First-principles data

| Crystal | Symmetry | Method | Result |
|---|---|---|---|
| CdIn4As4Se | Pmn21 | r2SCAN | volumetric mass density 5.53 g/cm³; formation energy with respect to competing phases 6 meV/atom; energy of cohesion 2.92 eV per atom |
| UAuGa5 | P4/mmm | r2SCAN | volumetric mass density 9.72 g/cm³; formation energy with respect to competing phases 35 meV/atom; energy of cohesion 3.59 eV per atom; DOS at the Fermi level 0.37 per eV per atom |
| trigonal Ni₂ZrCaSi₂ | P3̄m1 | r2SCAN | volumetric mass density 4.93 g/cm³; formation energy with respect to competing phases 43 meV/atom; energy of cohesion 5.13 eV per atom; DOS at the Fermi level 0.33 per eV per atom |
| monoclinic Zr₃Hf₂N₄ | C2/m | r2SCAN | volumetric mass density 9.58 g/cm³; formation energy with respect to competing phases 30 meV/atom; energy of cohesion 7.18 eV per atom; DOS at the Fermi level 0.44 per eV per atom |